First-principles data

K₂HgSnSe₄(100) surface (space group I4̄2m), 12.0 Å thick film / DFT-LDA / CBM depth below vacuum 4.1 eV